First-principles data

isolated slab with 7 metal-atom layers built from bulk ferroelectric Pca21 Hf₀.₅Zr₀.₅O₂ in the (011) orientation, Ps along c, interleaved Hf and Zr atomic layers, nothing adsorbed / HSE06 on r²SCAN+rVV10 geometries (remark: not checked against measurements; it may have no barrier to the lower form; only metastable; the k-mesh can miss a band edge) / E_vac − E_CBM(bulk) at the positive polar face: 0.39 eV / EA (bulk band edge, negative polar face): 2.35 eV
vacuum-separated HfO₂ (001) slab containing 6 cation layers and constructed from the monoclinic structure (space group P21/c), 1 × (O → 2 Cl) per face per cell, cell area 26 Å² / r²SCAN+rVV10 (remark: not checked against measurements; the k-mesh can miss a band edge) / depth of the bulk conduction band minimum below the mean vacuum level of the two faces: 3.84 eV
a free-standing (111) film of 5 cation layers cut from polar orthorhombic (Pca21) ZrO2, polar axis c, with 1 × (OH⁻ added on the positive face and H⁺ added on the negative face) per 46 Å² cell / one-shot HSE06 on r²SCAN+rVV10 orbitals and geometries (remark: not checked against measurements; sensitive to the arrangement of H; the k-mesh can miss a band edge) / E_vac − E_CBM(bulk) at the positive polar face: 1.99 eV / EA (bulk band edge, negative polar face): 1.61 eV